formula  space group  system  functional  remark  result
BaMgZn$_{2}$  No. 160  +1% uniaxial strain along [0001]  DFT (PBEsol)  -  density of electronic states g(E) within roughly 0.2 eV on either side of the Fermi level 0.748 states/eV per atom; mean Fermi velocity ⟨v$_{F}$⟩ 3.943 10⁵ m/s; strain energy E$_{s}$ 0.332 meV atom⁻¹; longitudinal stress in uniaxial tension (+) or compression (−) 0.388 GPa
Au$_{2}$GeTe$_{3}$  No. 44  -  DFT-LDA  -  density of electronic states g(E) within roughly 0.2 eV on either side of the Fermi level 0.263 states/eV per atom
Cu$_{7}$Ag  No. 187  -0.75% biaxial strain in the (10-10) plane  DFT (PBEsol)  -  density of electronic states g(E) within roughly 0.2 eV on either side of the Fermi level 0.342 states/eV per atom; strain energy E$_{s}$ 0.769 meV atom⁻¹; direction-averaged in-plane stress σ$_{ip}$ (positive for tension) -1.412 GPa
Hf$_{5}$TaNbC$_{3}$  No. 156  -  vdW-DF3-opt1  -  density of electronic states g(E) within roughly 0.2 eV on either side of the Fermi level 0.595 states/eV per atom
ordered LaMg$_{3}$Si$_{0.5}$Ge$_{0.5}$  No. 38  -  SG4  -  density of electronic states g(E) within roughly 0.2 eV on either side of the Fermi level 0.451 states/eV per atom
Ta$_{3}$W$_{4}$  No. 160  -  vdW-DF3-opt1  -  density of electronic states g(E) within roughly 0.2 eV on either side of the Fermi level 0.561 states/eV per atom
La3Ru2Ga3  C2/m  -  MS-PBEl  -  density of electronic states g(E) within roughly 0.2 eV on either side of the Fermi level 0.610 states/eV per atom
ordered NbS$_{1.5}$Te$_{0.5}$  -  2D form, +1.6% uniaxial strain along a shortest lattice vector, other dimensions held  DFT-LDA  -  density of electronic states g(E) within roughly 0.2 eV on either side of the Fermi level 0.855 states/eV per atom; strain energy E$_{s}$ 1.359 meV atom⁻¹; uniaxial membrane stress (negative in compression) 0.823 N/m
CaScSb$_{2}$  No. 139  +3.6% biaxial strain in the (001) plane, other dimensions held  rMS-RPBEl  -  density of electronic states g(E) within roughly 0.2 eV on either side of the Fermi level 0.673 states/eV per atom
Fe$_{4}$CoPt$_{3}$  No. 123  on the lattice of Fe4CoNi3  DFT (PBEsol)  -  density of electronic states g(E) within roughly 0.2 eV on either side of the Fermi level 1.096 states/eV per atom; spin polarization near E$_{F}$ 32.64 %; highest spin moment of any atom 2.359 Bohr magnetons
Ru$_{2}$CoSi  No. 216  on the lattice of Fe2CoSi  DFT-LDA  -  density of electronic states g(E) within roughly 0.2 eV on either side of the Fermi level 1.291 states/eV per atom; mean Fermi velocity ⟨v$_{F}$⟩ 2.027 10⁵ m/s; spin polarization near E$_{F}$ -39.94 %; highest spin moment of any atom 1.009 Bohr magnetons
TiV$_{2}$W  No. 71  -3% biaxial strain in the (100) plane  HSE12s  -  density of electronic states g(E) within roughly 0.2 eV on either side of the Fermi level 1.019 states/eV per atom; mean Fermi velocity ⟨v$_{F}$⟩ 3.491 10⁵ m/s; strain energy E$_{s}$ 17.06 meV atom⁻¹; direction-averaged in-plane stress σ$_{ip}$ (positive for tension) -6.274 GPa
Hf$_{2}$Nb$_{3}$Te$_{4}$  No. 8  -  DFT (r2SCAN)  -  density of electronic states g(E) within roughly 0.2 eV on either side of the Fermi level 0.399 states/eV per atom
ZrTi2NiSi4  Pm  -  TPSS  -  density of electronic states g(E) within roughly 0.2 eV on either side of the Fermi level 0.582 states/eV per atom
CoNi$_{4}$  No. 166  -1.2% uniaxial strain along [0001]  r2SCAN-L  -  density of electronic states g(E) within roughly 0.2 eV on either side of the Fermi level 1.240 states/eV per atom; spin polarization near E$_{F}$ -75.48 %; highest spin moment of any atom 1.718 Bohr magnetons
Ir$_{3}$Ni$_{3}$Cd$_{2}$  No. 47  -  DFT (PBEsol)  -  density of electronic states g(E) within roughly 0.2 eV on either side of the Fermi level 1.339 states/eV per atom; spin polarization near E$_{F}$ -1.10 %; G$_{H}$ 68.86 GPa; aggregate Young's modulus Y (VRH) 187.1 GPa; highest spin moment of any atom 0.067 Bohr magnetons; polycrystalline Poisson's ratio ν (Hill average) 0.358
hexagonal tantalum diboride  -  -  DFT (r2SCAN)  -  density of electronic states g(E) within roughly 0.2 eV on either side of the Fermi level 0.323 states/eV per atom; mean Fermi velocity ⟨v$_{F}$⟩ 9.092 10⁵ m/s
V$_{5}$RuGe$_{2}$  No. 115  -0.8% uniaxial strain along [100]  AM05  -  density of electronic states g(E) within roughly 0.2 eV on either side of the Fermi level 0.561 states/eV per atom
In$_{5}$N$_{2}$PAs$_{2}$  No. 44  -  AM05  -  density of electronic states g(E) within roughly 0.2 eV on either side of the Fermi level 0.034 states/eV per atom
Nb3MoRu2  P4/mmm  +1.5% uniaxial strain along [001], other dimensions held  WC  doubtful: the k-mesh, or the interpolation on it, may be too coarse  density of electronic states g(E) within roughly 0.2 eV on either side of the Fermi level 0.813 states/eV per atom
Mn$_{3}$Co  No. 71  -  DFT (r2SCAN)  -  density of electronic states g(E) within roughly 0.2 eV on either side of the Fermi level 0.688 states/eV per atom; mean Fermi velocity ⟨v$_{F}$⟩ 3.257 10⁵ m/s; spin polarization near E$_{F}$ -34.15 %; highest spin moment of any atom 3.710 Bohr magnetons
Co$_{2}$Rh$_{2}$NiAg  No. 38  on the lattice of Co2Cu2NiAg  BEEF-vdW  -  density of electronic states g(E) within roughly 0.2 eV on either side of the Fermi level 1.098 states/eV per atom; spin polarization near E$_{F}$ -44.61 %; highest spin moment of any atom 1.790 Bohr magnetons
φ-AgIn$_{2}$  -  +1.5% uniaxial strain along [110], other dimensions held  hybrid DFT (HSE06)  -  density of electronic states g(E) within roughly 0.2 eV on either side of the Fermi level 0.329 states/eV per atom; strain energy E$_{s}$ 0.838 meV atom⁻¹; longitudinal stress in uniaxial tension (+) or compression (−) 0.789 GPa
Pt$_{3}$Ni  No. 123  +1.6% uniaxial strain along [001]  DFT (r2SCAN)  -  density of electronic states g(E) within roughly 0.2 eV on either side of the Fermi level 0.816 states/eV per atom; mean Fermi velocity ⟨v$_{F}$⟩ 4.921 10⁵ m/s; spin polarization near E$_{F}$ -30.94 %; highest spin moment of any atom 1.070 Bohr magnetons; strain energy E$_{s}$ 2.177 meV atom⁻¹; longitudinal stress in uniaxial tension (+) or compression (−) 3.048 GPa
Sc$_{2}$Se  No. 164  -  hybrid DFT (HSE06)  -  density of electronic states g(E) within roughly 0.2 eV on either side of the Fermi level 0.608 states/eV per atom
Co$_{7}$Ge  No. 25  -  DFT (PBEsol)  -  density of electronic states g(E) within roughly 0.2 eV on either side of the Fermi level 1.165 states/eV per atom; spin polarization near E$_{F}$ -61.13 %; highest spin moment of any atom 1.647 Bohr magnetons
SnGe$_{2}$STe$_{2}$  No. 164  at 3 GPa  r2SCAN-L  -  density of electronic states g(E) within roughly 0.2 eV on either side of the Fermi level 0.053 states/eV per atom
Rh$_{2}$NiCuAl$_{4}$  No. 38  on the lattice of Co2NiCuAl4  DFT (PBEsol)  -  density of electronic states g(E) within roughly 0.2 eV on either side of the Fermi level 0.359 states/eV per atom; G$_{H}$ 101.3 GPa; aggregate Young's modulus Y (VRH) 268.7 GPa; polycrystalline Poisson's ratio ν (Hill average) 0.326; longitudinal sound velocity v$_{l}$ (polycrystalline) 7.141 km/s; transverse sound velocity v$_{t}$ of the polycrystalline aggregate 3.629 km/s
lithium nitridoferrate(II) (Li$_{4}$FeN$_{2}$)  No. 71  -  DFT (PBEsol)  -  density of electronic states g(E) within roughly 0.2 eV on either side of the Fermi level 0.446 states/eV per atom; spin polarization near E$_{F}$ 5.72 %; highest spin moment of any atom 0.949 Bohr magnetons; polycrystalline Poisson's ratio ν (Hill average) 0.245; longitudinal sound velocity v$_{l}$ (polycrystalline) 6.187 km/s; transverse sound velocity v$_{t}$ of the polycrystalline aggregate 3.593 km/s
Rh$_{3}$NiAl$_{6}$  No. 38  at 8 GPa  vdW-DF-C09  -  density of electronic states g(E) within roughly 0.2 eV on either side of the Fermi level 0.429 states/eV per atom
Mn$_{7}$Ni$_{3}$  No. 12  -  hybrid DFT (HSE06)  not the ground state  density of electronic states g(E) within roughly 0.2 eV on either side of the Fermi level 0.326 states/eV per atom; spin polarization near E$_{F}$ -24.18 %; highest spin moment of any atom 3.684 Bohr magnetons
Au$_{5}$Al  No. 123  -  MS-B86bl  -  density of electronic states g(E) within roughly 0.2 eV on either side of the Fermi level 0.275 states/eV per atom